Computed values

3C-SiC [F-43m], Pt on Si's site, net spin 1 μB at charge +1 and 2 μB at charge 0 / hybrid DFT (HSE06) (remark: the spin is unsure; such energies were too low in their lab check) / vertical emission energy if radiative (electron capture at charge +1): 0.71 eV / vertical photoionization energy (electron release from charge 0): 1.31 eV / vertical emission energy if radiative (hole capture at charge 0): 0.92 eV / vertical photoionization energy (hole release from charge +1): 1.51 eV
ordered Hf0.5Zr0.5O2 [Pc], F at the O position complexed with an interstitial H atom, O site, 1 Hf + 2 Zr neighbours at a mean 2.11 Å, net moment 1 μB at charge +1 and 0 μB at charge 0, metastable form at charge +1 / HISS (remark: one charge is never the lowest (negative U); the host also self-traps holes; such values missed their lab check) / vertical emission energy if radiative (hole capture at charge 0): 0.72 eV / vertical photoionization energy (hole release from charge +1): 4.61 eV
gallium(III) nitride (GaN), S at the N position complexed with the Ga vacancy, net spin moment: 1 μB for charge -1, 0 μB for charge -2 / DD-r2SCAN (remark: such values missed their lab check) / vertical emission energy if radiative (electron capture at charge -1): 0.84 eV / vertical photoionization energy (electron release from charge -2): 2.12 eV / vertical emission energy if radiative (hole capture at charge -2): 1.57 eV / vertical photoionization energy (hole release from charge -1): 2.85 eV
cubic yttria, Cu at the Y position, 6-coordinate Y site, mean Y–O bond length 2.28 Å, spin-only moments 1 μB (charge +1) and 2 μB (charge 0), charge +1 in a higher-lying local minimum / hybrid DFT (HSE06) (remark: may be a broken-symmetry spin state; such energies were too low in their lab check) / vertical emission energy if radiative (electron capture at charge +1): 3.93 eV